DFT results

compound	case	theory	remark	result
clean In0.5Ga0.5As(110) surface	etch step *GaBr2 + Br2(g) → *GaBr2-Br + Br (on 1 As), where Br is shared with In (Br2 splitting its Br-Br bond; once the site has reacted with 2 Br2), in-plane supercell area: 1.46 nm2	r2SCAN+rVV10	the alloy is an ordered stand-in; the reference surface relaxed to a lower form; the saddle covers only a later part of the step	Bader charge of the reacting As at the TS -0.24 e; Bader charge of the reacting Ga at the TS 1.18 e
otherwise adsorbate-free GaAs(110) surface	reaction In(CH3)2* → InCH3* + CH3* (decomposition of an adsorbed fragment; the group's CH3 moves to a surface Ga atom that is three or more bonds from its site, and its In atom bonds to a surface As atom that is two bonds from its site) at two bonded surface atoms (Ga-CH3 and As-In(CH3)2), 1.35 nm² simulation cell	r2SCAN+rVV10	the saddle covers only part of the step; the surface rearranged as it relaxed	net Bader charge of the reacting As atom at the saddle point -0.83 e; net Bader charge of the reacting Ga atom at the saddle point 0.83 e; net Bader charge of the reacting In atom at the saddle point 1.10 e; net Bader charge of the reacting C atom at the saddle point -0.54 e